{"compound": "Pb3STe2", "space_group": "I4/mmm", "system": "neutral O interstitial, 30-atom cell, from the pure elements", "method": "PBEsol", "ΔEf [eV]": 0.71}
{"compound": "ReSnS4", "space_group": "P-6m2, No. 187", "system": "neutral vacancy on the Sn sublattice, 24-atom cell, from the pure elements", "method": "PBE", "remark": "doubtful: it includes the strain energy of another functional's geometry", "ΔEf [eV]": 2.16}
{"compound": "hexagonal α-Al2S3", "system": "neutral O interstitial defect, 30-atom cell, Al-rich", "method": "PBE", "ΔEf [eV]": -1.42}
{"compound": "VWS4", "space_group": "P-6m2, No. 187", "system": "neutral vacancy on the W sublattice, 24-atom cell, from the pure elements", "method": "LDA", "remark": "doubtful: it includes the strain energy of another functional's geometry", "ΔEf [eV]": 6.55}
{"compound": "ZrHfGe2O8", "space_group": "I-4, No. 82", "system": "neutral Zr-on-Ge antisite defect (site 2 of 2), 24-atom cell, from the pure elements", "method": "PBE", "ΔEf [eV]": -4.76}
{"compound": "3C-SiC", "system": "neutral vacancy on the C sublattice, 54-atom cell, Si-rich", "method": "PET-OMat-S (machine-learned potential)", "ΔEf [eV]": 3.02}
{"compound": "NaIn2", "space_group": "P6/mmm", "system": "neutral Na vacancy, 36-atom cell, Na-rich", "method": "WC", "remark": "doubtful: it includes the strain energy of another functional's geometry", "ΔEf [eV]": 1.04}
{"compound": "TaTiSi2", "space_group": "P-6m2, No. 187", "system": "neutral vacancy on the Si sublattice, 36-atom cell, from the pure elements", "method": "PET-MAD-S 1.6 (machine-learned potential)", "ΔEf [eV]": 0.89}
{"compound": "half-Heusler NiScSb", "system": "neutral vacancy on the Sc sublattice, 24-atom cell, from the pure elements", "method": "PBEsol", "ΔEf [eV]": 3.95}
{"compound": "TaScO4", "space_group": "C2/c, No. 15", "system": "neutral vacancy on the O sublattice (4-fold site), 24-atom cell, from the pure elements", "method": "PBEsol", "remark": "doubtful: it includes the strain energy of another functional's geometry", "ΔEf [eV]": 5.99}
{"compound": "SnGe2SeTe2", "space_group": "Cm, No. 8", "system": "neutral Te-on-Ge antisite defect (site 2 of 2), 24-atom cell, from the pure elements", "method": "PBE", "remark": "doubtful: it includes the strain energy of another functional's geometry", "ΔEf [eV]": 1.37}
{"compound": "BiSbTe3", "space_group": "C2/m, No. 12", "system": "neutral Te-on-Sb antisite defect, 30-atom cell, from the pure elements", "method": "r2SCAN+D3(BJ)", "remark": "doubtful: it includes the strain energy of another functional's geometry", "ΔEf [eV]": 0.98}
{"compound": "B2NP", "space_group": "P3m1, No. 156", "system": "neutral vacancy on the B sublattice (3-fold site), 36-atom cell, from the pure elements", "method": "MACE-MPA-0 (machine-learned potential)", "ΔEf [eV]": 0.65}
{"compound": "W2B", "space_group": "I4/mcm, No. 140", "system": "neutral H interstitial defect, 24-atom cell, W-rich", "method": "r2SCAN", "ΔEf [eV]": 0.85}
{"compound": "Al2Ga2GeO8", "space_group": "C2/m, No. 12", "system": "neutral vacancy on the O sublattice (next to 1 Ga and 2 Ge), 26-atom cell, from the pure elements", "method": "PBEsol", "ΔEf [eV]": 4.48}
{"compound": "theta-Al2O3", "space_group": "C2/m, No. 12", "system": "neutral vacancy on the Al sublattice (4-fold site), 30-atom cell, O-rich", "method": "MACE-MPA-0 (machine-learned potential)", "ΔEf [eV]": 4.39}
{"compound": "La3Al11", "space_group": "C2/m", "system": "neutral Al vacancy (10-fold site), 28-atom cell, La-rich", "method": "PBEsol", "ΔEf [eV]": 0.63}
{"compound": "Al5As2Sb3", "space_group": "I-4m2, No. 119", "system": "neutral vacancy on the As sublattice, 30-atom cell, from the pure elements", "method": "MACE-MPA-0 (machine-learned potential)", "ΔEf [eV]": 3.32}
{"compound": "HgP4", "space_group": "P21/c, No. 14", "system": "neutral vacancy on the Hg sublattice, 40-atom cell, P-rich", "method": "PBEsol", "ΔEf [eV]": 1.35}
{"compound": "AlRu2Ti", "space_group": "P4/mmm, No. 123", "system": "neutral vacancy on the Ru sublattice, 32-atom cell, from the pure elements", "method": "r2SCAN", "ΔEf [eV]": 2.52}
{"compound": "MoWSi4", "space_group": "P21/m, No. 11", "system": "neutral vacancy on the W sublattice, 24-atom cell, from the pure elements", "method": "PBE", "ΔEf [eV]": 3.14}
{"compound": "MoSTe", "space_group": "P-3m1, No. 164", "system": "neutral vacancy on the S sublattice, under +3% of biaxial strain in the (0001) plane (on the ordered crystal's own axes), 24-atom cell, from the pure elements", "method": "AM05", "remark": "doubtful: it includes the strain energy of another functional's geometry", "ΔEf [eV]": 3.47}
{"compound": "NbTiSi4", "space_group": "Amm2, No. 38", "system": "neutral vacancy on the Nb sublattice, 30-atom cell, from the pure elements", "method": "PW91", "remark": "doubtful: it includes the strain energy of another functional's geometry", "ΔEf [eV]": 1.61}
{"compound": "SbAs4", "space_group": "C2/m", "system": "neutral As interstitial, 30-atom cell, Sb-rich", "method": "PBEsol", "remark": "doubtful: it includes the strain energy of another functional's geometry", "ΔEf [eV]": 1.93}